DFT results

Formula & Space group & System & Theory & Remark & Result & experimental value \\
\hline
Mg$_{2}$AuCu$_{3}$ & R-3m & - & EAM (force field) & doubtful: it relaxed to a cell whose proportions differ from the given one's by over 8%; without LO-TO splitting & highest phonon wavenumber at q = 0 (without LO–TO splitting) 258 cm-1 & - \\
CuAuInAlTe$_{4}$ & I-4 & ε$_{biax}$ = +1.6% in the (110) plane, all other strains zero & DFT-HSE06 & - & calculated E$_{g}$ (direct) 0.648 eV; E$_{strain}$ 5.478 meV/atom; average in-plane normal stress (+ tensile, − compressive) 1.750 GPa & - \\
Pb$_{2}$BeSnTe$_{4}$ & P2/m & - & DFT-r2SCAN & - & average Be-site bond length (6 nearest neighbors) 2.888 Å & - \\
RuMo$_{3}$ & P2$_{1}$/m & - & DFT-PBEsol & - & formation energy 0.22 eV/atom & - \\
In$_{3}$S$_{4}$ & Fd-3m & - & AM05 & - & electronic DOS in a window of about ±0.4 eV centered on the Fermi energy 0.335 states/eV per atom & - \\
TaCoSi & F-43m & - & DFT-PBEsol & - & Hill-averaged shear modulus G$_{H}$ 119.9 GPa; Young's modulus E in the Hill approximation 304.3 GPa; relative energy vs. the Pnma polymorph 102.3 meV/atom; VRH Poisson's ratio 0.269; longitudinal wave speed c$_{L}$ in a polycrystal 6.077 km s⁻¹ & - \\
C$_{2}$H$_{4}$S$_{2}$ & Pna2$_{1}$ & - & DFT (LDA) & - & calculated E$_{g}$ (direct) 2.027 eV & - \\
C5H5NO3S & P21/c & at 2 GPa & r2SCAN+D3(BJ) & - & calculated E$_{g}$ (direct) 3.141 eV & - \\
GdInCl$_{6}$ & C2/c & - & r2SCAN+D3(BJ) & - & magnetic moment 0.88 μB/atom & - \\
LaAu$_{4}$Sn$_{3}$ & P4/mmm & - & DFT-HSE06 & - & calculated band gap 0.00 eV & - \\
HfOI$_{2}$ & R3m & P = 0.5 GPa & DFT (LDA) & - & cell volume per atom 22.3 Å³ per atom & - \\
Hf$_{3}$Si$_{3}$N$_{8}$ & C2 & - & DFT-PBEsol & - & m$_{e}$* 0.63 m0 & - \\
Ag$_{5}$Al$_{6}$ & Immm & - & DFT-HSE06 & doubtful: it includes the strain energy of another functional's geometry & formation energy 0.05 eV/atom & - \\
NiAuAgIn$_{2}$ & P3m1 & -2% uniaxial deformation along [11-20] & PET-OMat-S (machine-learned potential) & - & cell volume per atom 19.5 Å³ per atom & - \\
ZrNiAs & Cmcm & ε$_{biax}$ = +0.8% in the (001) plane & PBEsol+DMFT & - & highest long-lived on-site d-electron moment in the paramagnetic (PM) phase 0.069 Bohr magnetons; maximum equal-time d-shell moment 1.043 Bohr magnetons; quasiparticle mass enhancement factor m*/m$_{b}$ 1.115 & - \\
Mo$_{2}$AlN & P6$_{3}$/mmc & - & DFT-r2SCAN & - & electronic DOS in a window of about ±0.2 eV centered on the Fermi energy 0.694 states/eV per atom & - \\
AsSb & P2$_{1}$/m & - & HSE12s & - & electronic DOS in a window of about ±0.2 eV centered on the Fermi energy 0.131 states/eV per atom & - \\
RuAgF6 & P-31c & at 5 GPa & DFT-r2SCAN & - & cell volume per atom 12.7 Å³ per atom & - \\
Zn$_{3}$AsCl$_{2}$Br & Pm & - & DFT-PBEsol & - & cell volume per atom 26.2 Å³ per atom & - \\
CS$_{2}$ & P4$_{2}$/mnm & P = 1 GPa & HSE06+D3 & - & a 5.105 Å; length of lattice vector c 5.933 Å; density 1.635 g/cc; mean distance to the closest neighbouring atom 1.539 Å; shortest C–neighbor distance in the first coordination shell 1.539 Å; d$_{max}$ from C to its first coordination shell 1.539 Å & CS2 (Cmce) at ambient pressure: density = 1.554 g/cm³ \\
orthorhombic CrB & - & applied [001]–[100] shear of +4.5% & DFT-r2SCAN & - & calculated band gap 0.00 eV & unstrained CrB (orthorhombic, Bf type, Cmcm): band gap = 0 eV (metallic, no gap) \\
C$_{14}$H$_{18}$Au$_{2}$Cl$_{4}$N$_{2}$ & C2/m & ε$_{biax}$ = +1.5% in the (001) plane, all other strains zero & r2SCAN+D3(BJ) & doubtful & direction-averaged hole mass m$_{h}$ (harmonic mean) 1.643 m0 & - \\
ordered Ba$_{0.5}$Sr$_{0.5}$Al$_{2}$S$_{4}$ & C222 & ε$_{biax}$ = +2% in the (100) plane & PET-MAD-S 1.6 (machine-learned potential) & - & E$_{strain}$ 4.420 meV/atom; average in-plane normal stress (+ tensile, − compressive) 1.381 GPa & - \\
Cr$_{2}$NiAu & P4/mmm & -1.2% uniaxial deformation along [110] & DFT-HSE06 & - & electronic DOS in a window of about ±0.4 eV centered on the Fermi energy 0.378 states/eV per atom; spin polarisation of the electronic states near the Fermi level -11.23 %; highest spin moment of any atom 3.881 Bohr magnetons & - \\